Computed values

Within constrained RPA (on r²SCAN's bands without spin), Rb2MnF5 (space group P4/mmm) (bands: r2scan) is found to have a cRPA Hubbard U for the frontier d bands of 7.1 eV, a cRPA Hund's coupling J for the frontier d bands of 0.54 eV, a cRPA U/W ratio of the frontier d bands of 2.27 and an ion-to-ion electron-transfer cost over the orbitals' spread due to hopping of 14.72.